Computed values

Compound, Symmetry, Case, Functional, Remark, Result, lab value
Ni6PtMn, P4/mmm, "m/n superlattice, m = 2, n = 2", hybrid DFT (HSE06), -, density of states within about 0.4 eV of the Fermi level 0.349 states/eV per atom; spin polarisation near the Fermi level -35.04 %; largest spin moment on one atom 3.873 μB, -
YCaSeS, P4/mmm, "m/n superlattice, m = 1, n = 1", MACE-MPA-0 (machine-learned potential), -, shear modulus (Hill average) 43.67 GPa; Young's modulus (Hill average) 107.6 GPa; elastic constant C11 121.5 GPa; elastic constant C12 59.48 GPa; elastic constant C13 21.67 GPa; elastic constant C33 154.7 GPa, -
Ni3CoSe2S2, Cmm2, "m/n superlattice, m = 1, n = 1", hybrid DFT (HSE06), doubtful, largest spin moment on one atom 2.167 μB, -
ZnMg3S4, P-43m, -, PBEsol+D3, -, onset of strong absorption (10 per μm) 3.953 eV; reflectance at 589 nm 16.41 %; refractive index at 589 nm 2.362; extinction coefficient at 589 nm 0.000; refractive index at 193 nm 2.314; extinction coefficient at 193 nm 1.922, -
SnInCu6, P4/nmm, "m/n superlattice, m = 2, n = 2", r2SCAN+D3(BJ), doubtful: it includes the strain energy of another functional's geometry, energy of formation 0.03 eV per atom, -
ZnMgS2, P3m1, "m/n superlattice, m = 1, n = 1", WC, -, bulk modulus 64 GPa, -
V2Ni3Pd3, Pmmm, 1 + 1 superlattice, DFT (PBEsol), -, calculated band gap 0.00 eV, -
SrBaS6, C2, "m/n superlattice, m = 1, n = 1", PET-MAD-S 1.6 (machine-learned potential), -, highest zone-centre vibration of the computed cell 475.0 cm⁻¹, -
TiZrTe2, P-6m2, "m/n superlattice, m = 1, n = 1", PET-MAD-S 1.6 (machine-learned potential), -, bulk modulus 92 GPa, -
Na4SiGeO6, Cm, "m/n superlattice, m = 1, n = 1", hybrid DFT (HSE06), -, density 2.976 g/cm³; mean distance to the nearest neighbour 1.875 Å; lattice constant a 6.169 Å; lattice constant b 10.71 Å; lattice constant c 4.878 Å; β of the conventional cell 90.10 °, -
columbite TiO2, -, -, hybrid DFT (HSE06), -, onset of strong absorption (10 per μm) 4.405 eV; reflectance at 589 nm 18.46 %; refractive index at 589 nm 2.506; extinction coefficient at 589 nm 0.000; refractive index at 193 nm 1.994; extinction coefficient at 193 nm 1.925, TiO2 (phase not stated): refractive index 2.58
Au3Cu3Pt2, P2/m, "m/n superlattice, m = 1, n = 1", OFR2, -, density of states within about 0.4 eV of the Fermi level 0.371 states/eV per atom, -
InAlPd6, R-3m, "m/n superlattice, m = 2, n = 2", DFT (PBEsol), -, density of states within about 0.4 eV of the Fermi level 0.757 states/eV per atom; shear modulus (Hill average) 52.05 GPa; Young's modulus (Hill average) 142.6 GPa; Poisson's ratio (Hill average) 0.369; longitudinal speed of sound in a polycrystal 4.816 km/s; transverse speed of sound in a polycrystal 2.193 km/s, -
MoVB3, Amm2, "m/n superlattice, m = 1, n = 1", SOGGA, -, calculated band gap 0.00 eV, -
FeMnTa8P2, P4/m, "m/n superlattice, m = 2, n = 2", DFT (PBEsol), -, density of states within about 0.4 eV of the Fermi level 0.885 states/eV per atom; spin polarisation near the Fermi level -3.05 %; largest spin moment on one atom 0.585 μB, -
RhLaBN, P4/nmm, -, vdW-DF-cx, -, energy of formation -1.33 eV per atom, -
In2Cd2AuRh, P4mm, "m/n superlattice, m = 1, n = 1", DFT (PBEsol), -, density of states within about 0.4 eV of the Fermi level 0.481 states/eV per atom; shear modulus (Hill average) 16.35 GPa; Young's modulus (Hill average) 46.13 GPa; highest zone-centre vibration of the computed cell 190.6 cm⁻¹; Poisson's ratio (Hill average) 0.411; longitudinal speed of sound in a polycrystal 3.348 km/s, -
SnIr2Ge, P-6m2, "m/n superlattice, m = 3, n = 3", DFT (PBEsol), -, reflectance at 589 nm 60.28 %; refractive index at 589 nm 2.131; extinction coefficient at 589 nm 3.415; refractive index at 193 nm 1.720; extinction coefficient at 193 nm 2.559, -
CoNiZr4, I422, -, DFT (r2SCAN), -, density of states within about 0.4 eV of the Fermi level 1.135 states/eV per atom, -
FeCl2, -, atomically thin sheet, DFT (LDA), doubtful: it includes the strain energy of another functional's geometry, energy of formation -0.78 eV per atom, -
AuAgCe2Ge2, P3m1, "m/n superlattice, m = 1, n = 1", PBEsol+SOC, -, net moment 0.32 μB per atom, -
AlCoRuNb, F-43m, -, DFT (PBEsol), -, volume 13.7 Å³ per atom, -
GaAlIr2Fe2Ti2, P-4m2, "m/n superlattice, m = 2, n = 2", rMS-RPBEl, -, calculated band gap 0.48 eV, -
Ni4PdCoFe2, Pmma, "m/n superlattice, m = 2, n = 2", DFT (PBEsol), -, density of states within about 0.4 eV of the Fermi level 0.814 states/eV per atom; spin polarisation near the Fermi level -56.89 %; largest spin moment on one atom 2.901 μB; magnetocrystalline anisotropy (positive for an easy axis) 0.013 meV/atom; magnetocrystalline anisotropy per volume (positive for an easy axis) 0.187 MJ/m³; orbital moment of the most magnetic element 0.054 μB, -